We ran PET-MAD corrected by r2SCAN+U, by classical dynamics on hafnium titanate (Pmma) (element: O, temperature: 1200, vacancies: 2) (remark: from simulated cells that differ widely) and found that its log ionic conductivity of O (or its upper limit) at 1200 K with 2% of its sites empty is -0.95 log₁₀ of S/cm and its activation energy of O's diffusion with 2% of its sites empty, in dynamics under a potential corrected by DFT is 0.21 eV.
We ran PET-MAD corrected by r2SCAN, by classical dynamics on strontium orthostannate (Pbam) (element: O, temperature: 1200, vacancies: 2) and found that its log ionic conductivity of O (or its upper limit) at 1200 K with 2% of its sites empty is -1.46 log₁₀ of S/cm and its activation energy of O's diffusion with 2% of its sites empty, in dynamics under a potential corrected by DFT is 0.78 eV.